First-principles data

| Compound | Case | Functional | Remark | Q_Bader of W (ground state) [e] | W Bader charge (core-hole state, incl. hole charge) [e] | Spread of the W 4f7/2 initial-state shifts across like atoms (highest minus lowest) [eV] |
|---|---|---|---|---|---|---|
| bare W(110) surface | surface W atom (bonded to 10 W, and to Ru of the adsorbate; level with the adsorbate-free surface's top heavy atom; one of 4 alike) beside the adsorbed product of the step RuCp2 → Ru(C5H5)* + C5H5*, surface coverage 0.88 nm⁻² | r2SCAN on r2SCAN+rVV10 geometries | the product may have lower forms | 0.14 | -0.47 | 0.19 |